Simulation summary

polar orthorhombic (Pca21) ZrO2 with Ga on 12.5% of the cation sites and compensating vacancies on 3.12% of the O sites, (001) film at 0% biaxial strain, one quasi-random Zr28Ga4O62 cell, single domain, axis 1 the long one and 3 along the polarization as counted from fluorite by r2SCAN (remark: not checked against measurements; the polar phase is strongly distorted) -> piezoelectric constant d33,f of a clamped film (along its normal) -2.83 pm/V
non-crystalline Ga-Zn oxide of metal composition Ga:Zn = 1:1, Zn atom (bonded to 4 O at 1.92 to 2.16 Å), quenched, defect-free, sample ID 1 by LAK on r2SCAN geometries (remark: such values missed their lab check; a learned potential made the glass) -> quadrupole coupling C_Q of ⁶⁷Zn 26.6 MHz
α-quartz SiO$_2$(0001) surface with 9.7 F atoms/nm², etch step (*O)SiF3 + HF(g) + HF(g) → *OH + HF(g) + SiF4(g) (HF breaking the last Si-O back bond, with a second HF as the proton's relay; once the site has reacted with 1 HF), computational cell spanning 1.44 nm² in the surface plane by HSE06-D3(BJ)//r2SCAN+rVV10 with a CCSD(T) cluster correction (remark: not checked against measurements; a lower adsorbed state, with the proton already passed, may exist) -> co-adsorption energy of both molecules before reaction (negative if bound) -0.51 eV
Heusler ScCu$_2$Ga, at the r2SCAN equilibrium geometry by r2SCAN + spin-orbit coupling -> product ρλ of resistivity and mean free path (constant mean free path) 13.0 ×10⁻¹⁶ Ω m²
aqueous conversion of [Cu(C2H8N2)(H2O)3]²⁺ (square pyramidal, doublet, ligand bound by 2 amine N) to [Cu(C2H8N2)(H2O)2]²⁺ (square planar, doublet, ligand bound by 2 amine N), balanced by liquid water; ligand, in any protonation state: ethylenediamine by r2SCAN-D4/SMD//B3LYP-D4 with no outer waters (remark: not checked against measurements) -> standard Gibbs energy change at 25 °C 15.4 kJ/mol
gas-phase reaction PMe2(SiMe3) → PMe2 + SiMe3 by CCSD(T)//PBE0-D3(BJ) -> bond dissociation enthalpy at 298 K 298.6 kJ/mol
gaseous Ru(PF3)4 by ωB97M-V//PBE0-D3(BJ) -> energy of the triplet relative to the singlet 43.1 kJ/mol
the gas-phase dissociation CF3CHO → CF3 + HCO, parent molecule: trifluoroacetaldehyde by B2GP-PLYP-D3(BJ)//ωB97X-D3(BJ) (remark: not checked against measurements) -> bond dissociation energy at 0 K 3.39 eV
monoclinic ZrO2 (space group P21/c), Hg on Zr's site, net spin 1 μB at charge -3 and 0 μB at charge -4 by r2SCAN (remark: one charge is never the lowest (negative U); it has rearranged away from the named sites; such barriers missed their lab check, and real ones can be far lower) -> classical capture barrier from the configuration-coordinate curves (electron capture at charge -3) 0.00 eV, Marcus capture barrier (electron capture at charge -3) 0.00 eV
gas-phase reaction LiH → Li + H by a collision-limit estimate on ωB97M(2)//PBE0-D3(BJ) (remark: not checked against measurements) -> log10 of an upper bound on the high-pressure rate constant in s⁻¹ (200 °C) -10.9, log10 of an upper bound on the high-pressure rate constant in s⁻¹ (300 °C) -6.4, log10 of an upper bound on the high-pressure rate constant in s⁻¹ (400 °C) -3.2
fcc Ir (space group Fm-3m), Mg on Ir's site by r2SCAN (remark: the same calculation in PBEsol missed its lab check) -> relaxation volume 0.6 Å³, slope of the formation energy with tensile biaxial strain in the (111) plane -23 meV/%, slope of the formation energy with tensile strain under uniaxial stress along [100] -7 meV/%
gas-phase dissociative electron attachment e⁻ + SbMe2(NCO) → SbMe2 + NCO⁻ by B2GP-PLYP-D3(BJ)//ωB97X-D3(BJ) (remark: not checked against measurements) -> thermochemical threshold energy at 0 K 0.04 eV